Computed values

Task: estimate the DD-r2SCAN result for a gallium vacancy defect in Ga1 In1 O4 Zn1 (space group #10) (with its cations ordered, net spin 1 μB at charge -2 and 0 μB at charge -3) (remark: one charge is never the lowest (negative U); the same atoms are lower as another defect; such values missed their lab check).
Answer: Franck–Condon energy EFC in final charge state -2, from the ground-state geometry of initial charge state -3 1.12 eV, Huang–Rhys factor on the q = -2 potential energy surface, starting from the q = -3 structure 42, effective phonon energy ħΩ in charge state -2, along the -2/-3 configuration coordinate 23 meV, Franck–Condon energy EFC in final charge state -3, from the ground-state geometry of initial charge state -2 1.40 eV, Huang–Rhys factor on the q = -3 potential energy surface, starting from the q = -2 structure 40 and effective phonon energy ħΩ in charge state -3, along the -2/-3 configuration coordinate 31 meV

Q: What does LAK on r2SCAN geometries give for an O atom (neighbours Ga at 1.90 Å (which has 4 O), Zn at 1.96 Å (3 O), Zn at 2.03 Å (5 O), Zn at 2.07 Å (3 O); 2.93 Å from the defect) at an O vacancy (charge 0; the missing O was bonded to 1 Ga and 3 Zn; nearest metals Ga at 1.6 Å, Zn at 1.6 Å, Zn at 1.9 Å, Zn at 2.5 Å and Zn at 3.3 Å) in amorphous oxide with a metal composition of In:Ga:Zn = 1:3:6 (remark: such values missed their lab check; a learned potential made the glass)?
A: The ¹⁷O quadrupolar coupling constant C_Q is 2.99 MHz and the η (EFG) is 0.76.

Task: estimate the ωB97X-D3(BJ) result for gaseous PCl5⁻ (doublet, anion of: phosphorus pentachloride).
Answer: vibrational zero-point energy 0.192 eV, harmonic frequency of the softest vibrational mode 82 1/cm and maximum harmonic wavenumber ν̃_max 519 1/cm

Task: estimate the transition-state theory on r2SCAN+rVV10 result for the reaction MoF6 → MoF5* + F* at a full inhibitor layer of ethanol (bound by EtOH + OH* → C2H5O* + H2O; 3.4 per nm²), less one molecule per cell, on amorphous SiO2 with 4.1 OH per nm² (1.45 nm² cell, gas at 10 Pa) (remark: not checked against measurements; a product has no bond to the surface, and might desorb; one patch of a glass that a learned potential made; the product can fall back, so it assumes a further step that takes 1 s; the slab has a lower form; with estimated vibrations).
Answer: log₁₀ of the net reaction rate per surface site (s⁻¹) at 250 °C, side reactions ignored -6.1, log₁₀ of the net reaction rate per surface site (s⁻¹) at 400 °C, side reactions ignored -7.7 and log₁₀ of the net reaction rate per surface site (s⁻¹) at 550 °C, side reactions ignored -8.8

Q: What does r2SCAN-D4//ωB97X-D3(BJ) give for the gas-phase dissociative ionization e⁻ + MoF5(NHMe) → MoF5⁺ + NHMe + 2 e⁻ (remark: not checked against measurements)?
A: The thermochemical onset at 0 K is 12.07 eV.

Task: estimate the scalar-relativistic Hartree-Fock result for a two-atom system of uncharged Ge and Mo in free space (lowest electronic state found, head-on collision, by centre-of-mass energy) (remark: not checked against measurements).
Answer: turning-point distance for a collision energy of 1000 eV 0.617 Å and turning-point distance for a collision energy of 3000 eV 0.4421 Å

Task: estimate the r2SCAN+rVV10 result for the etch step *TiI2 + *I → TiI3(g) (the Ti is an adatom, and takes I from the terrace) on (0001) surface of titanium carrying 0.8 I per nm² on the terrace (1.19 nm² cell) (remark: r2SCAN+rVV10's magnetism here may be an artefact).
Answer: zero-point-energy contribution to the activation barrier -0.01 eV

Task: estimate the transition-state theory on rev-vdW-DF2//r2SCAN+rVV10 result for the reaction Hf(NMe2)4 → C8H23HfN4* + H* (by C-H scission; Hf(NMe2)4 = tetrakis(dimethylamido)hafnium) at a full inhibitor layer of HCOOH (bound by HCOOH → CHO2* + ½ H2; 7.6 per nm²) on bare Ru(0001) (1.57 nm² cell, gas at 10 Pa) (remark: not checked against measurements; assumes that the H is carried off; the inhibitors move aside, over an unknown barrier; with estimated vibrations).
Answer: log₁₀ of the net reaction rate per surface site (s⁻¹) at 150 °C, side reactions ignored -9.7, log₁₀ of the net reaction rate per surface site (s⁻¹) at 250 °C, side reactions ignored -9.2 and log₁₀ of the net reaction rate per surface site (s⁻¹) at 350 °C, side reactions ignored -8.7

Q: What does rev-vdW-DF2//r2SCAN+rVV10 give for MoO2Cl2 adsorbed on a full inhibitor layer of trichloro(propyl)silane (bound by Si(nPr)Cl3 → SiC3H7* + 3 Cl*; 2.0 per nm²) on clean (110) facet of Mo (1.54 nm² cell) (remark: not checked against measurements; it binds more strongly between the inhibitors)?
A: The molecular adsorption energy (negative if bound) is -0.52 eV.

Task: estimate the HSE06 ΔSCF on r2SCAN+rVV10 geometries result for a surface N atom (bonded to 3 Si, and to Hf of the adsorbate; 1.5 Å below the adsorbate-free surface's top heavy atom) beside intact adsorbed HfCl4 on amorphous Si3N4 with 4.3 NH2 and 4.3 NH per nm² (coverage 0.86 per nm²) (remark: its lab check passed, but had no case like this; one small patch, and a learned potential made the glass; the surface is metastable, as it has a lower form).
Answer: BE(N 1s) relative to E_vac of the surface prior to adsorption (single-line experimental calibration) 402.11 eV and N 1s BE shift from the substrate signal 1.04 eV

Task: estimate the TASK on r2SCAN geometries result for β-Ga2O3:Cl (C2/m, [Cl] = 6.3×10²⁰ cm⁻³, on 1.11% of O sites) (periodic array of neutral dopants, site beside 3 Ga (1 of them tetrahedral), at the undoped r2SCAN lattice, no spin-orbit coupling) (remark: the same calculation in HSE06 missed its lab check).
Answer: EF − EV 4.811 eV, blue shift of the absorption edge 0.760 eV, electron conductivity effective mass 0.406 m_0 and unscreened plasma energy ħω_p 1.47 eV

Q: What does LAK give for interstitial O in a stack of amorphous HfO2 and amorphous SiO2 between TiN(001) electrodes with 1.7 more O per nm² (3.2 Å inside the electrode from interface 1 (with the amorphous HfO2), 8.6×10¹³ per cm²) (remark: one site in one model; only its sign was checked against measurements)?
A: The shift of the metal/oxide barrier for electrons (positive toward higher effective work function) is -0.03 eV.

Q: What does DFT-LDA give for Zn-substituted rutile TiO2 (12-f.u. supercell, 1 Zn_Ti, 1 oxygen vacancy) (lowest arrangement found, stress-free, space group Pm, the ideal rutile cell's axes a ≤ b) (remark: the same calculation in r2SCAN+rVV10 missed its lab check; the cell is polar, so this may be a frozen ferroelectric's response; undoped rutile TiO2 comes out much too soft)?
A: The frequency of the a-polarised soft phonon is 76 1/cm, the soft-mode frequency ωs in the b direction is 76 1/cm, the soft-mode frequency (E ∥ c) is 36 1/cm, the relative contribution of the soft mode to the lattice dielectric constant along a is 0.21, the soft-mode dielectric strength normalised to the sum over all polar phonons (E ∥ b) is 0.21 and the ratio of the soft-mode dielectric strength to the ionic permittivity along c is 0.32.

Task: estimate the r2SCAN+rVV10 result for a lone W adatom on Cl/Si(111) with every first-layer Si atom bearing one Cl (remark: this method missed its lab check on barriers; may depend on the cell and k-mesh; assumes that the spin changes freely along the path).
Answer: surface migration energy by the hopping mechanism, easiest direction 1.987 eV

Q: What does HSE06 hybrid DFT give for polar orthorhombic (Pca21) Hf0.5Zr0.5O2 with Y on 6.25% of the cation sites and F on 3.12% of the anion sites (stress-free, one quasi-random Hf15Zr15Y2O62F2 cell) (remark: not checked against measurements)?
A: The calculated energy gap (counting any defect levels) is 5.74 eV.

Task: estimate the r2SCAN+rVV10 result for a freestanding (111) film of cubic-phase CeO2 (fluorite, space group Fm-3m) with a thickness of 4 cation layers (bare) (remark: not checked against measurements).
Answer: mean cation–anion bond length in cation layer 1 (numbered from the surface, average of the two faces) 2.342 Å and mean cation–anion bond length in cation layer 2 (numbered from the surface, average of the two faces) 2.348 Å

Q: What does r2SCAN meta-GGA give for Zr2Au (space group I4/mmm) (r2SCAN structure) (remark: the lattice has imaginary phonons at 295 K in one or more functionals)?
A: The Fermi velocity averaged over the Fermi surface is 5.57 ×10⁵ m/s.

Q: What does B2GP-PLYP-D3(BJ)//ωB97X-D3(BJ) give for the gas-phase dissociative ionization e⁻ + AuCl(CO) → AuCl + CO⁺ + 2 e⁻ (remark: not checked against measurements)?
A: The thermochemical onset at 0 K is 16.45 eV.

Q: What does TASK give for interstitial O near the orthorhombic HfO2(100)/amorphous SiO2 interface (1.3 Å into the amorphous SiO2 from interface 1, bonded to 1 O + 1 Si at charge 0, bonded to 1 Hf + 1 Si at charge -2) (remark: one site in one model; the same calculation in HSE06 missed its lab check)?
A: The ε(0/-2) above the valence band of orthorhombic-phase HfO2 is 1.17 eV.

Q: What does r2SCAN meta-GGA give for C substituting for Si at the Σ5 (210)[001] symmetric tilt grain boundary in fluorite NiSi2 (substituting on the most compressed Si site, one solute atom per 1.30 nm²) (remark: not checked against measurements)?
A: The impurity segregation energy with respect to a substitutional lattice site in bulk NiSi2 (negative if bound) is 0.19 eV.

Q: What does RPBE//rev-vdW-DF2 give for the dissociation of CH3NCH2* into CH3NCH* and H* on Si-terminated hexagonal MoSi2(10-11) (remark: not checked against measurements)?
A: The reaction energy for separately adsorbed reactants and products is 0.02 eV.

Task: estimate the DFT (PBEsol) result for the band of the C-H stretch of CH3 bonded to N (the 3rd highest in wavenumber of 3 such; 2 modes per cell) at the reacting site after the step SiMe3(NMe2) → SiMe3* + NMe2* on adsorbate-free (0001) surface of the α polymorph of Al2O3 (1.4 nm² cell) (remark: not checked against measurements; the product may have lower forms; rough, from few k-points).
Answer: IIR per cell (in-plane, x + y) 470 km/mol

Q: What does PBE0-D3(BJ)/SMD//B3LYP-D4 with 12 explicit outer waters give for the reaction [Ge(HO2)(OH)4]⁻ + H2O2 ⇌ [Ge(HO2)2(OH)3]⁻ + H2O in aqueous solution (ligand, in any protonation state: peroxide) (remark: not checked against measurements, and ωB97M-V/SMD's mean absolute error on binding constants is 1.8 log units)?
A: The log K value for the reaction at 25 °C is 0.8.

Q: What does LDA on r2SCAN+rVV10 geometries give for the 180° DW on (21-30) in wurtzite-type BN (an IDB* with a kink every 2½ cells, whose step moves those kinks, at -2% biaxial strain across the polar axis) (remark: not checked against measurements)?
A: The domain wall energy density is 1076.0 mJ/m² and the energy barrier for domain-wall motion by one step, per unit area is 682.5 mJ/m².

Q: What does r2SCAN+rVV10 give for a free-standing (111) slab of polar orthorhombic (Pca21) ZrO2 with 6 cation layers (polar axis c, bare) (remark: not checked against measurements)?
A: The mean bond length of oxygen with 2 cation neighbours on the negatively polarised face is 2.00 Å, the mean QTAIM charge of O coordinated by 2 cations at the negative-polarization surface is -1.25 e, the mean bond length of oxygen with 3 cation neighbours on the negatively polarised face is 2.15 Å, the mean QTAIM charge of O coordinated by 3 cations at the negative-polarization surface is -1.34 e, the mean bond length of oxygen with 4 cation neighbours on the negatively polarised face is 2.21 Å and the mean QTAIM charge of O coordinated by 4 cations at the negative-polarization surface is -1.34 e.

Task: estimate the HSE06 hybrid DFT result for Mo on Be's site in wurtzite BeO (space group P63mc) (with the pure elements as reservoirs) (remark: not converged with the cell's size; a hybrid suits this metal reservoir poorly; not checked against measurements).
Answer: formation energy E_f of the defect with charge -4 for a Fermi level at the top of the valence band 41.56 eV

Task: estimate the PBEsol on r2SCAN+rVV10 geometries result for rs-MgO (16-f.u. supercell, 8 Mg replaced with Be) (one quasi-random cell, stress-free, space group P1, pseudocubic axes a ≤ b ≤ c) (remark: this method missed its lab check; the rock-salt cell is probably only metastable).
Answer: optical relative permittivity parallel to a 3.12, high-frequency relative permittivity ε∞ in the b direction 3.16 and high-frequency dielectric constant along c 3.13

Q: What does RPBE on rescaled r2SCAN geometries give for a free-standing [100] nanowire (d = 0.46 nm) of Ta (space group #229) (3 atoms per repeat, 300 K, current along the wire) (remark: not checked against measurements; functionals differ widely on its moments)?
A: The ballistic electrical conductance for a chemical potential shift of -0.2 eV is 3.86 G₀, the ballistic electrical conductance for a chemical potential shift of -0.1 eV is 3.48 G₀, the ballistic electrical conductance for a chemical potential shift of +0.1 eV is 2.13 G₀ and the ballistic electrical conductance for a chemical potential shift of +0.2 eV is 1.06 G₀.

Q: What does r2SCAN+rVV10 give for an unsupported (100) slab of rutile SnO2 (space group P42/mnm) containing 6 cation layers (2×1 cell, with 1 × (O replaced by 2 F) on each face per 30 Å² cell) (remark: not checked against measurements)?
A: The surface energy σ (mean of both faces, relative to the crystal and free HF and H2O at 0 K) is 0.85 J/m^2, the energy relative to the bulk rutile (P42/mnm) phase and free HF and H2O at 0 K is 269.5 meV per cation, the surface reaction energy for HF on the bare film, per O swapped for 2 F with H2O eliminated (negative if downhill) is -1.574 eV, the unsigned vacuum potential jump ΔV_vac between opposite faces is 0.00 eV and the ionization energy shift with respect to the bare film (referenced to the bulk band edge, average of both faces) is 0.74 eV.

Task: estimate the ωB97M-V//ωB97X-D3(BJ) result for the gas-phase oxygen atom transfer reaction WO2Cl2 + CO → WOCl2 + CO2 (remark: this method missed its lab check on transition metals' reaction enthalpies; strong spin-orbit coupling is left out).
Answer: enthalpy of reaction at 298 K 118.6 kJ/mol, reaction Gibbs free energy (T = 100 °C, p = 1 bar) 113.2 kJ/mol, reaction Gibbs free energy (T = 200 °C, p = 1 bar) 112.1 kJ/mol, reaction Gibbs free energy (T = 300 °C, p = 1 bar) 111.2 kJ/mol and reaction Gibbs free energy (T = 400 °C, p = 1 bar) 110.4 kJ/mol

Q: What does r2SCAN+rVV10 give for one Ne atom in organosilicate glass (SiCOH) with two methyl groups to three Si (modelled as Si27C18O45H54) (at one cell's lowest site, centred 2.25 Å from the nearest atom of the undisturbed glass, closest contact Ne to H 2.54 Å, at rest) (remark: the glass is a bond-switching model)?
A: The Bader charge on Ne is -0.02 e, the Δr_max of the host atoms is 0.33 Å and the distortion energy of the glass matrix is 0.00 eV.

Q: What does r2SCAN+rVV10 give for (La, Al)-codoped ZrO2 in the antipolar Pbca structure (6.25% and 6.25% cation substitution, respectively, with compensating vacancies at 3.12% of O sites) (stress-free, one quasi-random Zr28La2Al2O62 cell) (remark: not checked against measurements)?
A: The calculated energy gap (counting any defect levels) is 4.04 eV.